Simulation summary

HSE06-D3(BJ)//r²SCAN+rVV10 run on otherwise H-covered Si(110), reaction SnH3* + H* → SnH2* + H2(g) (elimination from an adsorbed fragment; the group's H leaves with the other site's H) at two bonded surface atoms (Ge-SnH3 and Ge-H), 1.25 nm² cell (remark: its k-points omit Γ, so the gap may be too wide) finished: calculated gap between the highest occupied and lowest unoccupied levels of the unreacted thin slab (surface states included) = 2.48 eV, highest occupied level of the slab relative to the vacuum level before the reaction = -5.57 eV, pre-reaction slab LUMO (vs. vacuum) = -3.09 eV, calculated band gap of the thin slab at the transition state (surface states included) = 1.85 eV
HSE06-D3(BJ)//r²SCAN+rVV10 run on Si(110):H (1 H per top Si), etch step (*Si)(*SiH)SiBr2 + Br2(g) → (*Si)SiBr3 + *SiHBr (Br2 breaking the Si-Si chain bond; once the site has reacted with 1 HBr), 1.25 nm² slab model (remark: a ligand bridges two atoms, which the equation doesn't show; its k-points omit Γ, so the gap may be too wide) finished: calculated HOMO–LUMO gap of the thin slab after the step (including surface states, any gaseous product removed) = 1.77 eV, vacuum-referenced energy of the slab's highest occupied state after reaction and desorption of any volatile product = -5.91 eV, lowest unoccupied energy level of the slab relative to vacuum after the reaction step and removal of any gaseous product = -4.14 eV
HSE06-D3(BJ)//r²SCAN+rVV10 run on (101) face of α-cristobalite (SiO2) bearing 4.9 single silanols (≡Si–OH) per square nanometre, reaction O-SiCl3* + H2O + pyridine → O-SiCl2(OH)* + pyridine·HCl (co-reactant's ligand exchange; following O-H* + SiCl4 → O-SiCl3* + HCl; the grafted Si is bonded to one O of the surface), lateral cell size 1.63 nm² finished: calculated gap between the highest occupied and lowest unoccupied levels of the unreacted thin slab (surface states included) = 7.69 eV, highest occupied level of the slab relative to the vacuum level before the reaction = -9.15 eV, pre-reaction slab LUMO (vs. vacuum) = -1.46 eV, calculated HOMO–LUMO gap of the thin slab after reaction (including surface states, any gaseous by-product removed) = 7.51 eV, vacuum-referenced highest occupied level of the reacted slab once any volatile product has desorbed = -8.71 eV, slab LUMO energy relative to vacuum after the reaction step (any gaseous product removed) = -1.20 eV
HSE06-D3(BJ)//r²SCAN+rVV10 run on Ge(111):H (1 H per top Ge), etch step (*Ge)3Ge(CH3) + H2O(g) → (*Ge)2Ge(CH3)(OH) + *GeH (H2O breaking the Ge-Ge back bond), 1.25 nm² slab model (remark: its k-points omit Γ, so the gap may be too wide) finished: calculated gap between the highest occupied and lowest unoccupied levels of the thin slab before reaction, including surface states = 1.82 eV, highest occupied level of the slab relative to the vacuum level before reaction = -4.74 eV, E_LUMO (slab, before reaction, vs. vacuum) = -2.92 eV, calculated thin-slab band gap including surface states at the transition state = 1.74 eV, calculated E_gap (thin slab, incl. surface states, products adsorbed) = 1.88 eV